DFT results

compound & case & method & remark & ⁶⁹Ga quadrupolar coupling constant CQ [MHz] & N↑ − N↓ in the atom's Voronoi cell [electrons] \\
\hline
GaN & scandium-calcium pair (Sc_Ga–Ca_Ga), charge +1, spin 1, about Cs symmetry, nucleus: Ga with 4 N at 1.93 to 1.96 Å, 1.96 Å from the atom with the most spin, mean of 2 alike & r2SCAN on HSE06 geometries & - & 17.9 & -0.007 \\
beta-Ga2O3 & sulfur replacing oxygen (S_O), charge +1, spin 1/2, on the O site with 3 Ga at a mean 1.91 Å, about C1 symmetry, nucleus: Ga with 6 O at 1.92 to 2.06 Å, 3.25 Å from the atom with the most spin & r2SCAN on HSE06 geometries & this charge is never the stable one & 8.07 & -0.003 \\